Relaxed structures from a DFT study of Ru on W's site at the ⟨100⟩ edge dislocation in W (Im-3m)

They can include metastable forms and reference structures, such as a clean host or a free molecule. Learned potentials proposed many of the starting structures, and made any amorphous part.

The defect in the dipole's cell (RuW587), relaxed in PBEsol with the first 380 atoms held:
588
Lattice="33.445 0 0 0.0809 31.2054 2.2307 0 0 8.9226" pbc="T T T"
W 2.45 0.112 2.232
W 15.821 0.064 2.232
W 5.795 0.27 2.232
W 12.425 0.322 2.232
W 9.115 0.389 2.233
W 24.232 1.835 2.231
W 20.968 1.888 2.232
W 27.504 1.912 2.231
W 30.802 2.045 2.232
W 17.658 2.068 2.232
W 0.664 2.185 2.232
W 3.999 2.333 2.232
W 14.274 2.309 2.232
W 7.396 2.539 2.232
W 10.779 2.627 2.232
W 22.636 4.068 2.231
W 25.859 4.076 2.231
W 19.402 4.161 2.232
W 29.096 4.163 2.231
W 16.137 4.323 2.232
W 32.348 4.284 2.231
W 2.171 4.414 2.232
W 12.809 4.541 2.233
W 5.481 4.56 2.232
W 8.957 4.834 2.232
W 21.084 6.326 2.231
W 24.266 6.288 2.231
W 27.449 6.329 2.231
W 17.896 6.437 2.232
W 30.641 6.422 2.231
W 0.392 6.541 2.232
W 14.69 6.59 2.232
W 3.595 6.667 2.232
W 11.393 6.681 2.233
W 6.807 6.814 2.232
W 22.718 8.534 2.231
W 25.854 8.534 2.232
W 19.59 8.608 2.232
W 28.993 8.598 2.231
W 16.487 8.743 2.232
W 32.126 8.707 2.232
W 1.792 8.837 2.232
W 13.454 8.913 2.232
W 4.85 8.987 2.232
W 7.802 9.185 2.233
W 10.563 9.183 2.232
W 21.205 10.814 2.231
W 24.3 10.77 2.231
W 27.401 10.803 2.231
W 18.135 10.932 2.232
W 30.495 10.9 2.231
W 0.12 11.032 2.232
W 15.109 11.109 2.232
W 3.159 11.185 2.232
W 12.132 11.34 2.232
W 6.156 11.366 2.233
W 9.147 11.52 2.232
W 31.969 13.237 2.232
W 1.557 13.392 2.232
W 13.679 13.516 2.232
W 4.576 13.559 2.232
W 7.603 13.698 2.233
W 10.657 13.694 2.232
W 33.437 15.603 2.232
W 3.022 15.76 2.233
W 6.063 15.893 2.233
W 9.124 15.944 2.233
W 12.184 15.875 2.233
W 1.46 17.969 2.232
W 4.512 18.101 2.233
W 7.584 18.179 2.233
W 10.661 18.172 2.233
W 2.935 20.306 2.233
W 6.028 20.403 2.233
W 9.13 20.437 2.233
W 1.303 22.499 2.233
W 4.436 22.608 2.233
W 7.576 22.673 2.232
W 10.712 22.672 2.233
W 2.789 24.784 2.233
W 5.981 24.877 2.233
W 9.164 24.918 2.233
W 1.082 26.922 2.233
W 4.334 27.044 2.233
W 7.571 27.131 2.233
W 10.794 27.138 2.233
W 32.765 29.021 2.232
W 2.628 29.161 2.232
W 5.926 29.295 2.233
W 12.462 29.318 2.232
W 9.198 29.371 2.233
W 30.98 31.095 2.232
W 0.782 0.036 4.463
W 4.119 0.189 4.463
W 14.101 0.205 4.463
W 7.46 0.346 4.463
W 10.766 0.388 4.463
W 22.601 1.844 4.462
W 25.863 1.861 4.462
W 19.317 1.969 4.462
W 29.15 1.976 4.462
W 32.454 2.115 4.462
W 15.971 2.182 4.463
W 2.324 2.257 4.463
W 5.684 2.424 4.463
W 12.457 2.529 4.462
W 9.075 2.605 4.463
W 21.022 4.102 4.462
W 24.245 4.059 4.462
W 27.475 4.113 4.462
W 17.77 4.238 4.462
W 30.719 4.221 4.462
W 0.532 4.348 4.462
W 14.488 4.428 4.463
W 3.808 4.481 4.462
W 7.179 4.674 4.463
W 10.594 4.912 4.462
W 22.674 6.297 4.462
W 25.855 6.3 4.462
W 19.489 6.374 4.462
W 29.042 6.37 4.462
W 16.29 6.512 4.463
W 32.237 6.48 4.462
W 1.988 6.603 4.462
W 5.187 6.731 4.463
W 13.061 6.655 4.463
W 8.479 6.904 4.462
W 24.284 8.525 4.462
W 21.151 8.563 4.462
W 27.423 8.559 4.462
W 30.56 8.65 4.462
W 18.032 8.67 4.462
W 0.24 8.77 4.463
W 14.951 8.826 4.463
W 3.329 8.908 4.463
W 11.968 9.009 4.462
W 6.335 9.067 4.464
W 9.197 9.36 4.463
W 22.75 10.782 4.462
W 25.85 10.777 4.462
W 28.95 10.845 4.462
W 19.666 10.865 4.462
W 16.614 11.014 4.463
W 32.033 10.962 4.462
W 1.644 11.107 4.463
W 13.614 11.212 4.463
W 4.661 11.273 4.463
W 7.637 11.475 4.463
W 10.658 11.481 4.463
W 30.446 13.166 4.462
W 0.043 13.313 4.463
W 15.179 13.408 4.463
W 3.068 13.475 4.463
W 6.085 13.639 4.463
W 12.176 13.619 4.463
W 9.13 13.722 4.463
W 31.923 15.524 4.463
W 1.507 15.683 4.463
W 4.54 15.831 4.463
W 13.7 15.797 4.463
W 7.59 15.933 4.464
W 10.656 15.926 4.463
W 33.387 17.894 4.463
W 2.984 18.04 4.463
W 12.194 18.133 4.463
W 6.046 18.15 4.464
W 9.123 18.187 4.464
W 1.396 20.244 4.463
W 4.48 20.361 4.463
W 7.579 20.429 4.463
W 10.68 20.424 4.464
W 2.869 22.557 4.463
W 6.007 22.647 4.463
W 9.146 22.681 4.463
W 1.193 24.726 4.463
W 4.387 24.836 4.464
W 7.574 24.906 4.463
W 10.756 24.91 4.463
W 32.898 26.858 4.463
W 2.711 26.986 4.463
W 5.955 27.093 4.463
W 9.185 27.148 4.463
W 12.408 27.104 4.463
W 0.975 29.091 4.463
W 4.28 29.231 4.463
W 14.113 29.237 4.463
W 7.566 29.345 4.463
W 10.829 29.363 4.463
W 29.31 31.017 4.463
W 32.647 31.17 4.463
W 2.45 0.112 6.693
W 15.821 0.064 6.694
W 5.795 0.27 6.694
W 12.425 0.322 6.694
W 9.115 0.389 6.694
W 24.232 1.835 6.693
W 20.968 1.888 6.693
W 27.504 1.912 6.693
W 30.802 2.045 6.693
W 17.658 2.068 6.693
W 0.664 2.185 6.693
W 3.999 2.333 6.693
W 14.274 2.309 6.694
W 7.396 2.539 6.694
W 10.779 2.627 6.694
W 22.636 4.068 6.693
W 25.859 4.076 6.693
W 19.402 4.161 6.693
W 29.096 4.163 6.693
W 16.137 4.323 6.693
W 32.348 4.284 6.693
W 2.171 4.414 6.693
W 12.809 4.541 6.694
W 5.481 4.56 6.694
W 8.957 4.834 6.694
W 21.084 6.326 6.693
W 24.266 6.288 6.693
W 27.449 6.329 6.693
W 17.896 6.437 6.693
W 30.641 6.422 6.693
W 0.392 6.541 6.693
W 14.69 6.59 6.693
W 3.595 6.667 6.693
W 11.393 6.681 6.694
W 6.807 6.814 6.693
W 22.718 8.534 6.693
W 25.854 8.534 6.693
W 19.59 8.608 6.693
W 28.993 8.598 6.693
W 16.487 8.743 6.693
W 32.126 8.707 6.693
W 1.792 8.837 6.693
W 13.454 8.913 6.693
W 4.85 8.987 6.694
W 7.802 9.185 6.694
W 10.563 9.183 6.694
W 21.205 10.814 6.693
W 24.3 10.77 6.692
W 27.401 10.803 6.693
W 18.135 10.932 6.693
W 30.495 10.9 6.693
W 0.12 11.032 6.693
W 15.109 11.109 6.693
W 3.159 11.185 6.693
W 12.132 11.34 6.693
W 6.156 11.366 6.694
W 9.147 11.52 6.694
W 31.969 13.237 6.693
W 1.557 13.392 6.693
W 13.679 13.516 6.694
W 4.576 13.559 6.694
W 7.603 13.698 6.694
W 10.657 13.694 6.694
W 33.437 15.603 6.694
W 3.022 15.76 6.694
W 6.063 15.893 6.694
W 9.124 15.944 6.694
W 12.184 15.875 6.694
W 1.46 17.969 6.694
W 4.512 18.101 6.694
W 7.584 18.179 6.694
W 10.661 18.172 6.694
W 2.935 20.306 6.694
W 6.028 20.403 6.694
W 9.13 20.437 6.694
W 1.303 22.499 6.694
W 4.436 22.608 6.694
W 7.576 22.673 6.694
W 10.712 22.672 6.694
W 2.789 24.784 6.694
W 5.981 24.877 6.694
W 9.164 24.918 6.694
W 1.082 26.922 6.694
W 4.334 27.044 6.694
W 7.571 27.131 6.694
W 10.794 27.138 6.694
W 32.765 29.021 6.693
W 2.628 29.161 6.694
W 5.926 29.295 6.694
W 12.462 29.318 6.694
W 9.198 29.371 6.694
W 30.98 31.095 6.693
W 0.782 0.036 8.924
W 4.119 0.189 8.924
W 14.101 0.205 8.925
W 7.46 0.346 8.925
W 10.766 0.388 8.925
W 22.601 1.844 8.924
W 25.863 1.861 8.924
W 19.317 1.969 8.924
W 29.15 1.976 8.924
W 32.454 2.115 8.924
W 15.971 2.182 8.924
W 2.324 2.257 8.924
W 5.684 2.424 8.925
W 12.457 2.529 8.924
W 9.075 2.605 8.925
W 21.022 4.102 8.924
W 24.245 4.059 8.924
W 27.475 4.113 8.924
W 17.77 4.238 8.924
W 30.719 4.221 8.924
W 0.532 4.348 8.924
W 14.488 4.428 8.925
W 3.808 4.481 8.924
W 7.179 4.674 8.924
W 10.594 4.912 8.924
W 22.674 6.297 8.924
W 25.855 6.3 8.924
W 19.489 6.374 8.924
W 29.042 6.37 8.923
W 16.29 6.512 8.924
W 32.237 6.48 8.924
W 1.988 6.603 8.924
W 5.187 6.731 8.925
W 13.061 6.655 8.925
W 8.479 6.904 8.924
W 24.284 8.525 8.924
W 21.151 8.563 8.924
W 27.423 8.559 8.924
W 30.56 8.65 8.924
W 18.032 8.67 8.924
W 0.24 8.77 8.924
W 14.951 8.826 8.924
W 3.329 8.908 8.924
W 11.968 9.009 8.924
W 6.335 9.067 8.925
W 9.196 9.36 8.925
W 22.75 10.782 8.924
W 25.85 10.777 8.924
W 28.95 10.845 8.924
W 19.666 10.865 8.924
W 16.614 11.014 8.925
W 32.033 10.962 8.924
W 1.644 11.107 8.925
W 13.614 11.212 8.924
W 4.661 11.273 8.925
W 7.637 11.475 8.925
W 10.658 11.481 8.925
W 30.446 13.166 8.924
W 0.043 13.313 8.925
W 15.179 13.408 8.924
W 3.068 13.475 8.924
W 6.085 13.639 8.925
W 12.176 13.619 8.925
W 9.13 13.722 8.925
W 31.923 15.524 8.924
W 1.507 15.683 8.924
W 4.54 15.831 8.924
W 13.7 15.797 8.924
W 7.59 15.933 8.924
W 10.656 15.926 8.924
W 33.387 17.894 8.923
W 2.984 18.04 8.924
W 12.194 18.133 8.924
W 6.046 18.15 8.924
W 9.123 18.187 8.924
W 1.396 20.244 8.924
W 4.48 20.361 8.924
W 7.579 20.429 8.924
W 10.68 20.424 8.924
W 2.869 22.557 8.924
W 6.007 22.647 8.924
W 9.146 22.681 8.924
W 1.193 24.726 8.924
W 4.387 24.836 8.924
W 7.574 24.906 8.924
W 10.756 24.91 8.924
W 32.898 26.858 8.924
W 2.711 26.986 8.924
W 5.955 27.093 8.924
W 9.185 27.148 8.924
W 12.408 27.104 8.924
W 0.975 29.091 8.924
W 4.28 29.231 8.924
W 14.113 29.237 8.924
W 7.566 29.345 8.924
W 10.829 29.363 8.924
W 29.31 31.017 8.923
W 32.647 31.17 8.924
W 22.77 13.035 2.231
W 25.847 13.029 2.231
W 19.71 13.133 2.232
W 28.917 13.108 2.231
W 16.682 13.303 2.232
W 21.247 15.328 2.231
W 24.307 15.265 2.231
W 27.367 15.319 2.231
W 30.406 15.45 2.232
W 18.22 15.502 2.232
W 15.21 15.703 2.232
W 22.773 17.51 2.231
W 25.826 17.514 2.231
W 19.744 17.678 2.232
W 28.849 17.655 2.231
W 31.87 17.817 2.232
W 16.745 17.901 2.232
W 13.719 18.073 2.232
W 24.277 19.691 2.232
W 21.29 19.844 2.232
W 27.255 19.86 2.231
W 30.26 20.026 2.232
W 18.324 20.097 2.232
W 33.306 20.175 2.232
W 15.296 20.277 2.232
W 12.225 20.393 2.232
Ru 22.79 21.932 2.23
W 25.562 22.047 2.231
W 28.553 22.224 2.232
W 20 22.285 2.231
W 31.628 22.37 2.232
W 16.955 22.463 2.232
W 13.843 22.599 2.232
W 22.101 24.443 2.231
W 26.613 24.395 2.232
W 29.832 24.538 2.232
W 18.753 24.612 2.232
W 33.037 24.665 2.232
W 15.539 24.768 2.232
W 12.347 24.881 2.232
W 24.468 26.369 2.232
W 20.675 26.623 2.231
W 27.952 26.645 2.232
W 31.259 26.791 2.232
W 17.306 26.878 2.232
W 14.032 27.045 2.232
W 22.66 28.576 2.231
W 26.034 28.67 2.231
W 19.182 28.882 2.232
W 29.433 28.875 2.232
W 15.777 29.136 2.232
W 24.316 30.819 2.231
W 21.007 30.883 2.232
W 27.635 30.937 2.231
W 17.615 31.137 2.232
W 24.19 21.886 4.443
W 24.308 13.021 4.462
W 21.237 13.073 4.462
W 27.384 13.06 4.462
W 18.192 13.211 4.462
W 22.775 15.282 4.463
W 25.84 15.277 4.462
W 19.729 15.405 4.463
W 28.889 15.38 4.462
W 16.714 15.601 4.463
W 24.298 17.493 4.461
W 21.252 17.584 4.461
W 27.338 17.579 4.462
W 30.358 17.737 4.462
W 18.249 17.798 4.463
W 15.238 17.996 4.463
W 22.767 19.723 4.458
W 25.775 19.757 4.46
W 28.757 19.942 4.461
W 19.818 19.992 4.458
W 31.78 20.102 4.462
W 16.817 20.192 4.461
W 13.764 20.342 4.463
W 27.067 22.149 4.46
W 21.457 22.196 4.484
W 30.09 22.3 4.463
W 18.485 22.38 4.463
W 33.186 22.436 4.462
W 15.402 22.537 4.464
W 12.28 22.644 4.462
W 24.982 24.313 4.483
W 20.387 24.541 4.456
W 28.244 24.476 4.461
W 31.441 24.602 4.463
W 17.147 24.693 4.461
W 13.943 24.834 4.462
W 22.853 26.278 4.459
W 26.265 26.542 4.463
W 29.624 26.726 4.462
W 18.954 26.774 4.459
W 15.666 26.968 4.462
W 24.358 28.6 4.461
W 20.976 28.669 4.459
W 27.751 28.787 4.461
W 17.467 29.021 4.46
W 31.107 28.951 4.462
W 22.664 30.817 4.462
W 25.97 30.863 4.462
W 19.331 31 4.462
W 22.77 13.035 6.693
W 25.846 13.029 6.693
W 19.71 13.132 6.693
W 28.917 13.107 6.693
W 16.683 13.303 6.693
W 21.246 15.331 6.693
W 24.306 15.266 6.693
W 27.366 15.32 6.692
W 30.406 15.449 6.693
W 18.219 15.503 6.693
W 15.209 15.702 6.693
W 22.773 17.517 6.693
W 25.824 17.519 6.692
W 19.75 17.686 6.693
W 28.848 17.655 6.693
W 31.869 17.817 6.693
W 16.745 17.9 6.693
W 13.719 18.073 6.693
W 24.277 19.705 6.693
W 21.291 19.859 6.693
W 27.261 19.853 6.692
W 30.263 20.024 6.693
W 18.319 20.094 6.693
W 33.307 20.175 6.693
W 15.295 20.275 6.693
W 12.225 20.393 6.694
W 22.853 21.996 6.693
W 25.613 22.042 6.692
W 28.573 22.223 6.693
W 19.962 22.29 6.693
W 31.635 22.369 6.693
W 16.938 22.463 6.693
W 13.839 22.6 6.694
W 26.631 24.4 6.693
W 22.052 24.514 6.691
W 29.835 24.539 6.694
W 18.743 24.618 6.693
W 33.037 24.665 6.693
W 15.538 24.77 6.693
W 12.347 24.881 6.694
W 24.472 26.381 6.693
W 20.633 26.654 6.693
W 27.957 26.651 6.693
W 31.26 26.792 6.693
W 17.3 26.882 6.693
W 14.03 27.046 6.693
W 22.654 28.576 6.693
W 26.037 28.671 6.693
W 19.162 28.893 6.693
W 29.434 28.876 6.693
W 15.776 29.137 6.693
W 24.315 30.817 6.693
W 21.006 30.88 6.693
W 27.635 30.938 6.693
W 17.611 31.14 6.693
W 24.308 13.021 8.923
W 21.237 13.073 8.923
W 27.384 13.06 8.923
W 18.192 13.211 8.924
W 22.775 15.282 8.923
W 25.84 15.277 8.923
W 19.729 15.405 8.923
W 28.889 15.38 8.923
W 16.714 15.601 8.924
W 24.299 17.493 8.924
W 21.252 17.584 8.925
W 27.339 17.579 8.923
W 30.358 17.737 8.924
W 18.25 17.798 8.923
W 15.238 17.996 8.924
W 22.767 19.723 8.927
W 25.775 19.756 8.925
W 28.756 19.942 8.925
W 19.818 19.992 8.928
W 31.78 20.102 8.924
W 16.817 20.192 8.924
W 13.764 20.342 8.924
W 24.19 21.884 8.941
W 27.067 22.15 8.924
W 21.457 22.197 8.902
W 30.09 22.3 8.923
W 18.485 22.38 8.923
W 33.186 22.436 8.924
W 15.402 22.538 8.923
W 12.28 22.644 8.925
W 24.981 24.313 8.904
W 20.387 24.541 8.929
W 28.244 24.476 8.925
W 31.441 24.602 8.924
W 17.147 24.693 8.925
W 13.943 24.834 8.924
W 22.853 26.277 8.929
W 26.265 26.541 8.924
W 29.624 26.726 8.924
W 18.954 26.774 8.927
W 15.666 26.968 8.925
W 24.358 28.6 8.924
W 20.976 28.669 8.927
W 27.751 28.787 8.925
W 17.467 29.021 8.925
W 31.107 28.951 8.924
W 22.664 30.817 8.923
W 25.97 30.863 8.923
W 19.331 31 8.925
